r2SCAN predicts that Au2BaGe2 (#139) has a modulus of rigidity of 31 GPa and a Young's modulus E of 82 GPa.